First-principles data

According to HSE06 hybrid DFT, a (110) film of NiFe (about 10 Å thick ({110} on the underlying cubic axes), with Mn for the outermost Fe) has a calculated band gap of 0.0 eV.
According to r2SCAN meta-GGA, a neutral vacant Pt site (VPt) in tetragonal PtRh (I41/amd, #141) (32-atom cell, Pt-rich) has a formation energy of 1.4 eV.
According to HSE06 hybrid DFT, the (100) facet of orthorhombic Nb4Pt (Fmmm, #69) (5.2 Å film) has a calculated band gap of 0.0 eV.
According to HSE06 hybrid DFT, Li2BaNb2O7 (I4/mmm) has a calculated widest gap near the Fermi level of 2.981 eV and a calculated gap between filled and empty levels of 2.981 eV.
At the r2SCAN meta-GGA level, N substituting for B in Co2B (I4/mcm) (1 in 8) shows a density of states within about 0.4 eV of the Fermi level of 0.677 states/eV per atom, a spin polarisation near the Fermi level of -56.00 %, a net spin moment of the cell of 21.33 μB and a largest spin moment on one atom of 1.558 μB.
At the mBEEF level, tetragonal Ag4Pt5 (I4/mmm, #139) shows a density of states within about 0.4 eV of the Fermi level of 0.827 states/eV per atom.
At the PET-OMat-S (machine-learned potential) level, Ga substituting for Al (GaAl) (site 4 of 4) in monoclinic Al8Mo3 (C2/m, #12) (1 in 24) shows a substitution energy of 0.2 eV.
At the LAK level, rhombohedral MoO6Y3 (R-3, #148) shows a calculated widest gap near the Fermi level of 2.450 eV and a calculated gap between filled and empty levels of 2.208 eV.
According to r2SCAN meta-GGA, BeZn3Te4 (P-43m) has a bulk modulus of 53 GPa.
At the DFT (PBEsol) level, the (101) facet of tetragonal SnV8 (I4/mmm, #139) (5.8 Å film) shows a surface energy of 2.5 J/m2.
According to DFT (PBEsol), monoclinic CoCu5 (Pm, #6) has a volume of 11 Å³/atom.
At the EAM (force field) level, the (001) surface of Ti2TaCo3 (Imma) (11.8 Å film) shows a surface energy of 2.1 J/m2.
At the DFT (PBEsol) level, monoclinic AuBr2ClK3Rb (Pm, #6) shows a calculated band gap of 3.2 eV.
According to r²SCAN+SOC, Zr3TiN4 (Cmmm) has a density of states within about 0.4 eV of the Fermi level of 0.367 states/eV per atom.
According to r²SCAN+D3(BJ), W substituting for Mo (WMo) in A15 GeMo3 (16.7% W) has a density of states within about 0.4 eV of the Fermi level of 0.466 states/eV per atom.
According to HSE06 hybrid DFT, Br substituting for I (BrI) in a sheet of I2S2Zr (1 in 12) has a lattice constant a of 7.320 Å, a lattice constant b of 12.39 Å, a height between the outermost atoms of 3.976 Å, a mean distance from the doped site to its 2 nearest neighbours of 2.781 Å and a change in area per atom of -0.856 %.
According to rev-vdW-DF2, the neutral Hf self-interstitial (Hf_i) in triclinic C3Hf2Mo2 (P-1, #2) (35-atom cell, from the pure elements) (remark: doubtful: it includes the strain energy of another functional's geometry) has a formation energy of 6.8 eV.
According to r2SCAN meta-GGA, the (111) surface of MgGa3 (Pm-3m) (9.5 Å film) has a mean distance to the nearest neighbour of 2.875 Å, a distance between the film's outermost nuclei of 7.102 Å and a shortest distance between two atoms of 2.867 Å.
At the r²SCAN+SOC level, the (100) facet of monoclinic P2Pd8Sb (C2/m, #12) (10.6 Å film) (remark: doubtful: it includes the strain energy of another functional's geometry) shows a surface energy of 1.2 J/m2.
According to r2SCAN meta-GGA, W4Mo4Si12GeC19 (R3m) has a density of states within about 0.4 eV of the Fermi level of 0.360 states/eV per atom.
At the r2SCAN meta-GGA level, the (010) facet of monoclinic CdHgTe5Zn3 (Cm, #8) (4.4 Å film) shows a calculated band gap of 2.3 eV.
At the DFT (PBEsol) level, tetragonal CaCo4LaP4 (P4/mmm, #123) shows a density of states within about 0.2 eV of the Fermi level of 0.643 states/eV per atom, a spin polarisation near the Fermi level of 30.09 %, a shear modulus (Hill average) of 71.85 GPa, a Young's modulus (Hill average) of 180.6 GPa, an elastic constant C11 of 254.4 GPa and an elastic constant C12 of 55.21 GPa.
According to DFT (PBEsol), Y2Ni2O5 (P42/m) has a calculated band gap of 0.8 eV.
According to DFT-LDA, the (11-20) facet of hexagonal InSn (P-6m2, #187) (9.7 Å film) has a work function of 4.0 eV.
At the r²SCAN+D3(BJ)+SOC level, the (11-20) surface of NbAuAl (P-6m2) (6.6 Å film) (remark: doubtful: the smearing may have much effect on the result) shows a work function of 4.7 eV.
According to DFT (PBEsol), orthorhombic AlC2GaNb6 (Amm2, #38) has a volume of 15 Å³/atom.
According to HSE06 hybrid DFT, Cd substituting for In (CdIn) (6-fold site) in trigonal In3Pd2 (P-3m1, #164) (1 in 18) has a density of states within about 0.4 eV of the Fermi level of 0.241 states/eV per atom.
At the r2SCAN meta-GGA level, the (11-20) surface of Hf2WTiC4 (R3m) (4.7 Å film) shows a mean distance to the nearest neighbour of 2.140 Å, a distance between the film's outermost nuclei of 3.233 Å and a shortest distance between two atoms of 2.042 Å.
According to HSEsol, a (10-10) film of BaSr (about 11 Å thick, with Eu for the outermost Ba) has a work function of 2.6 eV.
According to DFT (PBEsol), the (010) facet of orthorhombic Cu5PdY6 (Cmmm, #65) (7.3 Å film) has a work function of 3.3 eV.
According to HSE12s, a neutral Ag-on-Co antisite in Sc5Co2Ag (Fmmm) (32-atom cell) has a density of states within about 0.4 eV of the Fermi level of 0.780 states/eV per atom.
At the r2SCAN meta-GGA level, a neutral vacant Ni site (VNi) in rhombohedral FHNiO (R3m, #160) (28-atom cell) shows a mean outward shift of the defect site's first shell of neighbours of 0.191 Å and a largest shift of a host atom of 0.292 Å.